Computed values

SrPdCdGa₂ (P4/nmm) / PET-OMat-S (machine-learned potential) / compression modulus: 56 GPa
Li₂MnCoAs₂ (P4̄m2) / DFT-PBE (remark: doubtful) / average DOS within approximately ±0.2 eV of the Fermi level: 0.580 states/eV per atom / spin polarisation near the Fermi level: 0.46 % / maximum local spin moment: 2.506 μB
(001)-oriented V₂NbTa₂C₅ surface (Immm), film thickness 15.3 Å / DFT-PBEsol / surface energy γ: 3.8 J/m^2
nevskite (bismuth monoselenide), point defect Cl_Se (site 1 of 3), 1 out of 18 / PET-OMat-S+D3(BJ) (machine-learned potential) / substitution energy E_sub: -0.4 eV